Computed values

| Crystal | Symmetry | Case | Theory | N(E) within ~0.2 eV of E<sub>F</sub> [states/eV per atom] | Spin polarisation in the vicinity of the Fermi level [%] | Maximum site-projected spin moment [μB] |
|---|---|---|---|---|---|---|
| (100)-oriented tetragonal RbMnTe<sub>2</sub> surface | I-4m2 | 4.3 Å slab | PBEsol | 0.316 | 93.76 | 3.652 |